Computed values

- B2 VRu in Pm-3m, point defect In_V, 12.5% In: r2SCAN length of lattice vector a 3.025 Å, ⟨d⟩ from the doped site to its 8 NNs 2.703 Å, ΔV_atom/V_atom 3.956 %
- V4Mo3Co in P4/mmm: r2SCAN length of lattice vector a 3.036 Å, c 11.96 Å
- ordered AlAs0.75Sb0.25 in P3m1: r2SCAN length of lattice vector a 4.091 Å, c 26.98 Å
- MgCd3Zn2O6 in R3, point defect Hg_Cd, 1 in 12: HSE06 length of lattice vector a 5.887 Å, c 16.87 Å, ⟨d⟩ from the doped site to its 4 NNs 2.220 Å, ΔV_atom/V_atom 0.209 %
- Pd4Ag2Cu3 in C2/m: r2SCAN length of lattice vector a 8.560 Å, lattice constant b 3.944 Å, c 8.107 Å
- HfTa2MoC3 in R3m, point defect Nb_Ta (site 1 of 2), 1 in 8: r2SCAN length of lattice vector a 3.122 Å, c 30.79 Å, ⟨d⟩ from the doped site to its 3 NNs 2.173 Å, ΔV_atom/V_atom 0.123 %
- FeGe in Pm-3m: r2SCAN length of lattice vector a 2.858 Å, theoretical density 9.135 g/cm³, ⟨dNN⟩ 2.475 Å, average distance d_avg from Ge to the 8 nearest atoms 2.475 Å
- Ti7Al in Fm-3m: r2SCAN length of lattice vector a 8.166 Å
- Ti6IrPd in Pm-3: r2SCAN length of lattice vector a 5.017 Å
- CuGa2AsSe2 in I-4m2, point defect Sn_As, 1 in 9: r2SCAN length of lattice vector a 3.981 Å, ⟨d⟩ from the doped site to its 4 NNs 2.521 Å, ΔV_atom/V_atom 1.161 %
- Ni4Zn in R-3m: r2SCAN length of lattice vector a 2.503 Å, c 30.28 Å, theoretical density 9.099 g/cm³, ⟨dNN⟩ 2.463 Å, smallest interatomic separation 2.450 Å
- Ni2AuSn4 in R-3m, point defect Cd_Au, 1 in 4: r2SCAN length of lattice vector a 4.259 Å, c 26.63 Å, ⟨d⟩ from the doped site to its 8 NNs 2.884 Å, ΔV_atom/V_atom 1.157 %
- ordered NbPd2In0.5Ga0.5 in Pmmm, point defect Zn_Pd, 1 in 16: r2SCAN length of lattice vector a 2.904 Å, lattice constant b 5.822 Å, c 7.595 Å, ⟨d⟩ from the doped site to its 12 NNs 2.833 Å, ΔV_atom/V_atom 0.121 %
- D019 WIr3 in P63/mmc, Sb substituting for W, 16.7% Sb: r2SCAN length of lattice vector a 5.525 Å, c 4.421 Å, ⟨d⟩ from the doped site to its 12 NNs 2.790 Å, ΔV_atom/V_atom 1.132 %
- ZnSc2SnN4 in Pm: PBEsol length of lattice vector a 5.304 Å, lattice constant b 3.463 Å, c 6.010 Å, theoretical density 4.964 g/cm³, ⟨dNN⟩ 2.051 Å, interaxial angle β in the conventional cell 90.06 deg
- quadruple perovskite CaCu3Mn4O12 in Im-3, Fe substituting for Mn, 12.5% Fe: r2SCAN length of lattice vector a 7.233 Å, ⟨d⟩ from the doped site to its 6 NNs 1.961 Å, ΔV_atom/V_atom 0.752 %